formula  functional  remark  E_ads at the step foot (vs. free atom, negative = bound) [eV]
isolated Fe adatom at the B-type step (triangular microfacet) on Pt(111)  PBEsol  the same calculation in r2SCAN+rVV10 missed its lab check on metal adatoms  -5.606
a single Sn adatom at an A step (with a square microfacet) of Rh(111)  PBEsol  the same calculation in r2SCAN+rVV10 missed its lab check on metal adatoms  -6.101